Within DFT (PBEsol), the band of the bend of OH bonded to Si (the higher in wavenumber of 2 such; one mode per cell) at the reacting site after the step O-SiHCl2* + H2O → O-SiHCl(OH)* + HCl (earlier: SiHCl3 binds at O-H and loses Cl as HCl) on amorphous SiO2 with 4.1 OH per nm² (1.5 nm² cell) (remark: not checked against measurements; one small patch, and a learned potential made the glass; the product may have lower forms; rough, from few k-points) is found to have an in-plane IR intensity per cell (x + y) of 30 km/mol.
Within r²SCAN-D4//ωB97X-D3(BJ) (ωB97X-V for some structures), the prereaction complex for gas-phase formation of RuH(C6H6)(OH) from Ru(C6H6) and H2O by oxidative addition (OA) (triplet multiplicity) (remark: not checked against measurements) is found to have an enthalpy relative to the separated reactants at 298 K of -61.4 kJ mol⁻¹.